Computed values

[PET-MAD-S 1.6 (machine-learned potential)] InGaBAs3 (space group Imm2): incompressibility = 76 GPa
[PET-MAD-S 1.6 (machine-learned potential)] HfTa4NbC6 (space group P3m1): incompressibility = 253 GPa